Sc3CuAl3Si2 (#189) by DFT (r2SCAN) -> highest vibration at Γ, without the longitudinal shift 354 cm⁻¹, lowest optical vibration 156 cm⁻¹, root-mean-square frequency of the vibrations 251.3 cm⁻¹
ScHf3N4 (#221) by DFT (r2SCAN) -> highest vibration at Γ, without the longitudinal shift 510 cm⁻¹, lowest optical vibration 150 cm⁻¹, frequency of Sc in step with its own copies 297.7 cm⁻¹